KMo3Te3 in P63/m | PBEsol, harmonic | lowest zone-centre optic phonon wavenumber calculated with PBEsol (negative when imaginary) 35 cm-1 | highest Γ-point phonon frequency without LO-TO splitting (PBEsol) 272 cm-1 | minimum phonon wavenumber over wave vectors that double the unit cell (DFT-PBEsol, negative when imaginary) 19 cm-1 | most negative imaginary-mode wavenumber calculated with the PBEsol functional (0 if none) 0 cm-1 | maximum lattice vibrational frequency at the PBEsol level 282 cm-1 | ⟨ω_ph⟩ from PBEsol 149 cm-1
CaB2S4 in I-4 | PBEsol, harmonic | lowest zone-centre optic phonon wavenumber calculated with PBEsol (negative when imaginary) 121 cm-1 | highest Γ-point phonon frequency without LO-TO splitting (PBEsol) 684 cm-1 | minimum phonon wavenumber over wave vectors that double the unit cell (DFT-PBEsol, negative when imaginary) 91 cm-1 | most negative imaginary-mode wavenumber calculated with the PBEsol functional (0 if none) 0 cm-1 | maximum lattice vibrational frequency at the PBEsol level 721 cm-1 | ⟨ω_ph⟩ from PBEsol 352 cm-1
benitoite-type BaTiGe3O9, element: Ge | PBEsol, harmonic | lowest zone-centre optic phonon wavenumber calculated with PBEsol (negative when imaginary) 53 cm-1 | highest Γ-point phonon frequency without LO-TO splitting (PBEsol) 902 cm-1 | minimum phonon wavenumber over wave vectors that double the unit cell (DFT-PBEsol, negative when imaginary) -33 cm-1 | most negative imaginary-mode wavenumber calculated with the PBEsol functional (0 if none) -33 cm-1 | maximum lattice vibrational frequency at the PBEsol level 902 cm-1
NaLi2AlH6 in R-3 | PBEsol, harmonic | lowest zone-centre optic phonon wavenumber calculated with PBEsol (negative when imaginary) 144 cm-1 | highest Γ-point phonon frequency without LO-TO splitting (PBEsol) 1589 cm-1 | minimum phonon wavenumber over wave vectors that double the unit cell (DFT-PBEsol, negative when imaginary) 77 cm-1 | most negative imaginary-mode wavenumber calculated with the PBEsol functional (0 if none) 0 cm-1 | maximum lattice vibrational frequency at the PBEsol level 1589 cm-1 | ⟨ω_ph⟩ from PBEsol 677 cm-1